DFT results

1. monoclinic HfO<sub>2</sub>, La<sub>Hf</sub>-H<sub>i</sub> pair: PBE0 (remark: the host may rearrange around La_Hf–H_i(+2); the host may rearrange around La_Hf(+1)) E<sub>bind</sub> (La<sub>Hf</sub><sup>+</sup> + H<sub>i</sub><sup>+</sup> → (La<sub>Hf</sub>–H<sub>i</sub>)<sup>2+</sup>, energy released on pairing) 0.11 eV